{"formula": "B2 RhSc", "xc": "DFT-PBEsol", "bulk modulus [GPa]": 154}
{"formula": "RuCoNiAl3", "sg": "P4mm", "case": "-2% biaxial strain in the (110) plane", "xc": "MACE-MPA-0 (machine-learned potential)", "remark": "without LO-TO splitting", "top optical phonon [cm-1]": 378}
{"formula": "NbSiTi", "sg": "I4mm, no. 107", "xc": "HISS", "calculated band gap [eV]": 0.00}
{"formula": "beta-cristobalite O2Si", "sg": "I-42d, no. 122", "case": "(110) biaxial strain, ε = +1.5%", "xc": "DFT-r2SCAN", "lowest optical phonon at the zone centre (negative if imaginary) [cm⁻¹]": 128.4}
{"formula": "Ba4GeS4Se4Si", "sg": "Pm, no. 6", "xc": "MACE-MPA-0 (machine-learned potential)", "volume [Å³/atom]": 30.5}
{"formula": "GeNa2Te4Zn", "sg": "I-4, no. 82", "xc": "DFT-PBEsol", "elastic constant C44 [GPa]": 9.95}
{"formula": "Mo2Se6W", "sg": "Cm, no. 8", "case": "P = 0.5 GPa", "xc": "PET-OMat-S+D3(BJ) (machine-learned potential)", "lowest optical phonon at the zone centre (negative if imaginary) [cm⁻¹]": 118.7}
{"formula": "CuHfNi3Zn", "sg": "R3m, no. 160", "xc": "DFT-r2SCAN", "calculated band gap [eV]": 0.00}
{"formula": "MoNb5", "sg": "Cmmm, no. 65", "xc": "HSEsol", "remark": "doubtful: differences from other cells or methods may come from unequal k-meshes, smearings or other settings", "density of states within about 0.2 eV of the Fermi level [states/eV per atom]": 0.851}
{"formula": "CaMg2P2", "sg": "P-3m1, no. 164", "case": "under uniaxial strain of -3.6% in the [0001] direction, other dimensions fixed", "xc": "DFT-HSE06", "calculated band gap [eV]": 1.88}
{"formula": "CaO6PbSrZr", "sg": "R3, no. 146", "case": "-1.6% axial strain in the [1-100] direction", "xc": "G0W0+BSE", "binding energy of the lowest direct exciton [eV]": 0.505, "refractive index at 589 nm with excitons": 2.294}
{"formula": "Fr2CuAgO4", "sg": "Amm2", "case": "+1% uniaxial strain along [100]", "xc": "DFT-HSE06", "lowest optical phonon at the zone centre (negative if imaginary) [cm⁻¹]": 38.47}
{"formula": "ThSi2-type BaGe2", "xc": "r²SCAN-L", "density of states within about 0.2 eV of the Fermi level [states/eV per atom]": 0.385}
{"formula": "2H-CuO2Y", "sg": "P63/mmc, no. 194", "case": "P = 5 GPa", "xc": "PET-OMat-S (machine-learned potential)", "volume [Å³/atom]": 14.9}
{"formula": "Ba4Pd4SeTe3", "sg": "Imm2, no. 44", "case": "ε_biax = +3% in the (010) plane, all other strains zero", "xc": "BEEF-vdW", "density of states within about 0.4 eV of the Fermi level [states/eV per atom]": 0.059}
{"formula": "L12 GeMn3", "sg": "Pm-3m, no. 221", "case": "(001) biaxial strain, ε = +2%", "xc": "HSEsol", "remark": "doubtful", "volume [Å³/atom]": 16.4}